First-principles data

We ran HSE06 on a (100) slab of TiCuGeSi [P4/nmm, tetragonal] (film thickness 7.2 Å) (remark: doubtful: it includes the strain energy of another functional's geometry) and found that its E$_{surf}$ is 1.96 J/m².